First-principles data

C4Br2F6Te [C2/c]
functional: AM05
remark: doubtful: it includes the strain energy of another functional's geometry
energy of formation: -0.72 eV per atom

Ni3CoPt4 [C2/m, no. 12]
functional: PET-OMat-S (machine-learned potential)
energy of formation: -0.10 eV per atom

LaInHgSe3 [Cmcm, no. 63]
functional: PET-OMat-S (machine-learned potential)
energy of formation: -0.95 eV per atom

Ta2MoSi2C5 [P3m1, no. 156], P3m1 order with 0% unlike pairs
functional: GGA-PBEsol
energy of formation: 0.07 eV per atom

FeNi2S4 [C2/m, no. 12]
functional: LDA
remark: doubtful: it includes the strain energy of another functional's geometry
energy of formation: -0.60 eV per atom

HfV3In2C2 [P3m1, no. 156]
functional: BLYP
remark: doubtful: it includes the strain energy of another functional's geometry
energy of formation: -0.38 eV per atom

La4PdO8 [Cmmm, no. 65]
functional: r2SCAN+rVV10
energy of formation: -2.97 eV per atom

Sc2Zr6SO [Fm-3m, no. 225]
functional: GGA-PBEsol
energy of formation: -0.93 eV per atom

SrAg2GeO4 [I222, no. 23]
functional: LDA
remark: doubtful: it includes the strain energy of another functional's geometry
energy of formation: -1.58 eV per atom

NaAg3ZrSe2S2 [Cmm2, no. 35]
functional: vdW-DF-cx
energy of formation: -0.74 eV per atom

Ag2CdGeS3Se [Cm, no. 8]
functional: r²SCAN
energy of formation: -0.43 eV per atom

Ba2CoPO6 [Fm-3m], spins ferromagnetic
functional: LDA
remark: doubtful: it includes the strain energy of another functional's geometry
energy of formation: -2.40 eV per atom

Be4CdSnS6 [P2/m, no. 10]
functional: HSE
remark: doubtful: it relaxed to a cell whose proportions differ from the given one's by over 8%
energy of formation: -0.48 eV per atom

Co3Al2Si [P-3m1, no. 164]
functional: LDA
energy of formation: -0.68 eV per atom

CaZrN2 [I41/amd, no. 141]
functional: PET-MAD-S 1.6 (machine-learned potential)
energy of formation: -1.71 eV per atom

Ti3Ag3Ir2 [R-3m]
functional: BLYP
remark: doubtful: it includes the strain energy of another functional's geometry
energy of formation: -0.05 eV per atom

Ni2AuCuIn2 [P3m1]
functional: MACE-MPA-0 (machine-learned potential)
energy of formation: -0.03 eV per atom

CdIn2GeAs4 [I-42m, no. 121]
functional: r²SCAN
energy of formation: -0.27 eV per atom

Ca3ZnO [Pm-3m, no. 221]
functional: r²SCAN
energy of formation: -1.33 eV per atom

Cu2ZnIn2S5 [Cm, no. 8]
functional: MACE-MPA-0+D3(BJ) (machine-learned potential)
energy of formation: -0.60 eV per atom

Ca4AuO5 [I4/m, no. 87]
functional: MACE-MPA-0 (machine-learned potential)
energy of formation: -2.45 eV per atom

La6GaPb2 [Amm2, no. 38]
functional: SevenNet-l3i5 (machine-learned potential)
remark: doubtful: it relaxed to a cell whose proportions differ from the given one's by over 8%
energy of formation: -0.50 eV per atom

TiNbSe2Te2 [P3m1, no. 156]
functional: LDA
remark: doubtful: it includes the strain energy of another functional's geometry
energy of formation: -0.77 eV per atom

Sn2In2Te5 [P-3m1, no. 164], P-3m1 order with 0% unlike pairs
functional: rMS-RPBEl
remark: doubtful: it includes the strain energy of another functional's geometry
energy of formation: -0.25 eV per atom

YZn2Sn2 [P4/nmm]
functional: GGA-PBEsol
energy of formation: -0.22 eV per atom

CaNiGe2 [Cmcm, no. 63]
functional: SOGGA
energy of formation: -0.60 eV per atom

Co2Pt2NiAl [C2/m]
functional: GGA-PBEsol
energy of formation: -0.31 eV per atom

WNi7 [P-6m2, no. 187]
functional: r²SCAN
energy of formation: 0.04 eV per atom

Ga7P2N4Sb [R3m, no. 160]
functional: HSE
remark: doubtful: it includes the strain energy of another functional's geometry
energy of formation: -0.16 eV per atom

C7Si [P-4m2, no. 115]
functional: LAK
energy of formation: 0.31 eV per atom

HfW3Se5Te3 [P3m1, no. 156]
functional: r2SCAN+rVV10
energy of formation: -0.38 eV per atom

Hf4TiCr [Amm2, no. 38]
functional: r²SCAN
energy of formation: 0.16 eV per atom